| formula | space group | case | method | remark | result |
|---|---|---|---|---|---|
| antipolar Pbca Hf$_{0.5}$Zr$_{0.5}$O$_2$ (100) slab in vacuum (4 cation layers) | - | pristine surface, alternating planes of hafnium and zirconium, indexed using lattice parameters 10.0, 5.2 and 5.1 Å | LDA on r²SCAN+rVV10 geometries | not checked against measurements | E$_{surf}$ (mean of both faces) 2.04 J/m²; excess energy over the monoclinic bulk crystal (space group P21/c) 872.9 meV per cation; total energy of the corresponding bulk phase relative to the bulk m-phase (P21/c) 26.8 meV per cation; magnitude of the vacuum-level step across the film 0.00 eV |
| T-phase (P42/nmc) HfO$_2$ (001) film with 6 layers of metal ions and vacuum on both sides | - | hkl in the 3.6 × 3.6 × 5.2 Å cell setting, 2 HF/25 Å² adsorbed on each face | r²SCAN on r²SCAN+rVV10 geometries | not checked against measurements; it may have no barrier to the lower form; only metastable | E$_{surf}$ (mean of both faces, relative to the crystal and free HF at 0 K) -0.63 J/m²; E$_{form}$ from bulk monoclinic P21/c and free molecular HF at 0 K -20.1 meV per cation; adsorption energy per HF relative to the bare film (negative if favorable) -1.681 eV |
| (430)-oriented RuAl surface | Pm$\bar{3}$m | unreconstructed stepped surface with (110) terraces, edge termination ranked second in stability by PBEsol at midpoint chemical potentials, minimum coordination number 8 (on Ru), Al-deficient by 0.5 atoms per period vs. bulk and terraces | DFT (PBEsol) | not checked against measurements | E$_{surf}$ (chemical potentials midway between the pure elements' limits) 2.98 J/m² |
| unsupported 5-cation-layer ZrO$_2$ (111) slab cleaved from the monoclinic P21/c phase | - | oxygen replaced with nitrogen on both faces, 1 × (3 out, 2 in) per face per 49 Å² cell | PBEsol on r²SCAN+rVV10 geometries | not checked against measurements | E$_{surf}$ (mean of both faces, relative to the crystal and free NH3 and H2O at 0 K) 2.78 J/m²; E$_{form}$ referenced to monoclinic P21/c bulk and free molecular NH$_3$ and H$_2$O at 0 K 857.2 meV per cation; reaction energy per 3 O replaced by 2 N in the bare film, consuming NH$_3$ and releasing H$_2$O (negative if favorable) 4.616 eV; magnitude of the vacuum-level step across the film 0.00 eV |
| (201)-oriented IrSi surface | Pnma | outer planes as cut: IrSi/IrSi/Ir/Si at depths of 0.0/1.0/1.2/1.6 Å, axes: 5.6 × 3.3 × 6.3 Å | RPBE//rev-vdW-DF2 | not checked against measurements | E$_{surf}$ 2.08 J/m² |
| (501)-oriented NiAl surface | Pm$\bar{3}$m | unreconstructed, vicinal to Al-terminated (100), most stable step-edge termination (PBEsol, mid-range chemical potentials), lowest-coordinated atom 8-fold Al, deficit of 0.5 Al atoms per period relative to bulk plus terraces | DFT (PBEsol) | not checked against measurements | E$_{surf}$ (chemical potentials midway between the pure elements' limits) 2.14 J/m² |
| (6$\bar{1}$$\bar{5}$0)-oriented Ru surface | P6$_3$/mmc | unreconstructed stepped surface, (10$\bar{1}$0) terraces with closely spaced top two planes, edge termination second lowest in PBEsol energy, with 5-fold coordinated Ru as its least coordinated atom | r²SCAN+rVV10 on rescaled PBEsol geometries | not checked against measurements; run without spin, though a magnetic state lies lower | E$_{surf}$ 3.78 J/m² |
| (101)-oriented PtSi surface | Pnma | outer planes as cut: Si/Si/Si/Pt at depths of 0.0/0.8/1.5/1.6 Å, axes: 5.7 × 3.6 × 6.0 Å | rev-vdW-DF2 | not checked against measurements | E$_{surf}$ (at mid-range chemical potentials) 1.69 J/m²; E$_{surf}$ (Si-poor limit) 1.83 J/m²; E$_{surf}$ (Si-rich limit) 1.55 J/m² |